Simulation summary

Crystal & Space group & Case & experimental value & Functional & Result \\
\hline
BeMgS$_2$ & #33 & - & - & r2SCAN & E$_f$ -1.40 eV/atom \\
As$_2$Sn & #55 & temperature: 300, bands: hse06, carriers: electrons, doping: 19 & - & AMSET without the carriers' screening of phonons (r2SCAN's bands fitted to HSE06's, with spin-orbit coupling) & AMSET-calculated electron mobility μ$_e$ at 300 K 1389 cm²/(V s); μ$_e$ (AMSET, 300 K, second-best axis) 1014 cm²/(V s); ratio of POP to total scattering rate for electrons in the pristine crystal at T = 300 K 87 %; electron POP scattering rate at 300 K (undoped crystal) 6.1 per ps; μ$_e$ (n = 10¹⁹ cm⁻³, 300 K, AMSET) 521 cm²/(V s); electrical conductivity at an electron concentration of 10¹⁹ cm⁻³ and 300 K (AMSET) 835 S/cm \\
(210)-oriented PRuV surface & #216 & - & - & r2SCAN & surface energy σ 2.26 J/m2 \\
O$_4$SnZr & #10 & temperature: 300, grain: 20 & - & Boltzmann equation in PET-MAD, on a structure that the potential relaxed and DFT didn't & average lattice thermal conductivity at 300 K for a grain size of 20 nm (BTE, machine-learning potential) 7.25 W m-1 K-1 \\
Ti2Re3Al2 & I4/mmm & - & - & r2SCAN & E$_f$ -0.36 eV/atom \\
Cu$_2$O & #181 & - & Cu2O (Pn-3m): band gap = 2.16 eV & HSE06 & calculated smallest valence-to-conduction band separation at the same k-point 0.60 eV \\
In$_2$SSn & #122 & - & - & HSE06 & V/N 31.0 Å^3/atom \\
O$_4$RhV & #30 & - & - & r2SCAN+U & calculated smallest valence-to-conduction band separation at the same k-point 0.66 eV \\